According to r2SCAN, Ca1 S6 Sn1 Sr4 in C2/m has an average Ca-site bond length (6 nearest neighbors) of 2.922 Å.